r²SCAN+rVV10 run on surface of dried amorphous SiO2, with exposed Si atoms under strain and 1.4 free OH per square nanometre, B atom (in BF2; bonded to 2 F, and to O of the surface) of reacted BF3 (split into BF2 (on O) and F (on Si)), surface coverage 0.69 nm⁻² (remark: one small patch, and a learned potential made the glass; the surface is metastable, as it has a lower form; other products may be lower) finished: minimum B–F bond length = 1.32 Å, largest bonded B–F distance = 1.34 Å, adsorbate–substrate bond distance d(B–O) = 1.33 Å, z coordinate relative to the highest non-hydrogen atom of the slab without adsorbate = -0.8 Å